Calculated properties

Crystal & Symmetry & Case & Theory & Remark & Result \\
\hline
ordered PdIn0.5Ga0.5 & P63/mmc, no. 194 & substitutional cadmium impurity at the indium site, 1 in 8 & DFT (PBEsol) & - & DOS within ~0.4 eV of E_F 0.321 states/eV per atom \\
AlAg2Pd3 & C2/m, no. 12 & substitutional cadmium impurity at the aluminum site, 1 in 6 & DFT (PBEsol) & - & DOS within ~0.4 eV of E_F 0.263 states/eV per atom \\
Al3MoSc2 & R-3m, no. 166 & - & hybrid DFT (HSE06) & - & DOS within ~0.4 eV of E_F 0.528 states/eV per atom \\
Pt9Hf2Sb & P4/mmm, no. 123 & - & DFT (r2SCAN) & - & DOS within ~0.4 eV of E_F 0.369 states/eV per atom \\
Cr3Si-type RhNb3 & - & substitutional manganese impurity at the niobium site, 1 in 24 & DFT (PBEsol) & - & DOS within ~0.4 eV of E_F 0.923 states/eV per atom; spin polarization P close to the Fermi level 0.97 %; largest local magnetic moment (spin contribution) 2.189 μ_B \\
Cu3NiNb3Ti & Pmm2, no. 25 & - & DFT (PBEsol) & - & DOS within ~0.4 eV of E_F 0.769 states/eV per atom; mixing energy relative to Ti4NiCu3 and Nb4NiCu3 in the Pmm2 structure 2.394 meV/atom \\
Fe4BaSb12 & Im-3, no. 204 & substitutional zinc impurity at the iron site, 1 in 8 & DFT (r2SCAN) & doubtful & DOS within ~0.4 eV of E_F 0.379 states/eV per atom; spin polarization P close to the Fermi level -5.39 %; total spin magnetic moment of the cell 2.027 μ_B; largest local magnetic moment (spin contribution) 1.765 μ_B \\
Mg2Ni3In3 & P63/mcm & Ge substituting for In, 1 in 12 & BLYP & - & DOS within ~0.4 eV of E_F 0.376 states/eV per atom \\
In2Cu2NiPdZr2 & P-4m2, no. 115 & substitutional cadmium impurity at the copper site (site 2 of 2), 1 in 8 & DFT (r2SCAN) & - & DOS within ~0.4 eV of E_F 0.365 states/eV per atom \\
In2AlSb3 & Imm2, no. 44 & - & hybrid DFT (HSE06) & - & DOS within ~0.4 eV of E_F 0.274 states/eV per atom; mixing energy relative to InSb and AlSb in the Cmcm structure 25.94 meV/atom \\
Ta2ZrN4 & Cmcm, no. 63 & - & OFR2 & - & DOS within ~0.4 eV of E_F 0.385 states/eV per atom \\
Al2CuIr2CrZr2 & P-4m2, no. 115 & substitutional platinum impurity at the iridium site (site 2 of 2), 1 in 8 & BEEF-vdW & - & DOS within ~0.4 eV of E_F 0.522 states/eV per atom; spin polarization P close to the Fermi level -17.25 %; total spin magnetic moment of the cell 8.972 μ_B; largest local magnetic moment (spin contribution) 2.605 μ_B \\
CrW3V4 & P4/mmm, no. 123 & neutral vanadium-site vacancy (14-fold site), 32-atom cell & DFT (LDA) & - & DOS within ~0.4 eV of E_F 0.980 states/eV per atom \\
LuFe4B & P6/mmm & P substituting for B, 1 in 6 & BEEF-vdW & - & DOS within ~0.4 eV of E_F 0.792 states/eV per atom; spin polarization P close to the Fermi level -28.01 %; total spin magnetic moment of the cell 42.76 μ_B; largest local magnetic moment (spin contribution) 2.354 μ_B \\
Ru7Rh5 & P-6m2 & - & PBEsol+SOC & - & DOS within ~0.4 eV of E_F 1.037 states/eV per atom \\
monoclinic IrBaO3 & C2/m, no. 12 & substitutional copper impurity at the iridium site (site 2 of 4), 1 in 6 & DFT (r2SCAN) & - & DOS within ~0.4 eV of E_F 0.365 states/eV per atom; spin polarization P close to the Fermi level -42.62 %; total spin magnetic moment of the cell 5.995 μ_B; largest local magnetic moment (spin contribution) 0.830 μ_B \\
Mg7Al & I4/mmm & neutral Mg vacancy (next to 12 Mg), 40-atom cell & hybrid DFT (HSE06) & - & DOS within ~0.4 eV of E_F 0.395 states/eV per atom \\
Fe5Mn & P6/mmm, no. 191 & - & DFT (PBEsol) & - & DOS within ~0.4 eV of E_F 1.505 states/eV per atom \\
ordered MoAs0.5P0.5 & P-6m2, no. 187 & neutral phosphorus-site vacancy, 36-atom cell & DFT (LDA) & - & DOS within ~0.4 eV of E_F 0.561 states/eV per atom \\
WNbSi2C4 & P3m1, no. 156 & substitutional boron impurity at the carbon site (next to 1 Si and 3 W), 1 in 16 & HSEsol & - & DOS within ~0.4 eV of E_F 0.242 states/eV per atom \\
ordered NbMo3.5W2.5 & Pm, no. 6 & - & DFT (PBEsol) & - & DOS within ~0.4 eV of E_F 0.499 states/eV per atom; mixing energy relative to NbMo6 and NbW6 in the R-3m structure -4.217 meV/atom \\
RhHfGe & P31m, no. 157 & - & rVV10 & - & DOS within ~0.4 eV of E_F 0.586 states/eV per atom \\
GaRh2V & P4/mmm, no. 123 & neutral vanadium on the gallium site, 32-atom cell & DFT (r2SCAN) & - & DOS within ~0.4 eV of E_F 0.671 states/eV per atom \\
Al12Mn & Im-3, no. 204 & - & DFT (LDA) & - & DOS within ~0.4 eV of E_F 0.299 states/eV per atom \\
Mo5B2P & Fmmm & - & DFT (LDA) & - & DOS within ~0.4 eV of E_F 0.647 states/eV per atom \\
alpha-MoB2 & - & substitutional zirconium impurity at the molybdenum site, 25% Zr & hybrid DFT (HSE06) & - & DOS within ~0.4 eV of E_F 0.312 states/eV per atom \\
Ti4As3 & I-43d, no. 220 & neutral arsenic interstitial, 28-atom cell & DFT (r2SCAN) & - & DOS within ~0.4 eV of E_F 0.701 states/eV per atom \\
Ir3B2 & Fdd2, no. 43 & neutral iridium on the boron site, 30-atom cell & MS0 & - & DOS within ~0.4 eV of E_F 0.556 states/eV per atom \\
Ni2RhIr & I-4m2, no. 119 & - & DFT (PBEsol) & - & DOS within ~0.4 eV of E_F 1.334 states/eV per atom \\
Pd3S4 & Fd-3m, no. 227 & - & rMS-RPBEl & - & DOS within ~0.4 eV of E_F 0.407 states/eV per atom \\
WRhO5 & Pmma, no. 51 & - & hybrid DFT (HSE06) & - & DOS within ~0.4 eV of E_F 0.091 states/eV per atom; spin polarization P close to the Fermi level -66.91 %; largest local magnetic moment (spin contribution) 0.581 μ_B \\
Sn4Cu5Au & P1, no. 1 & - & DFT (r2SCAN) & - & DOS within ~0.4 eV of E_F 0.298 states/eV per atom \\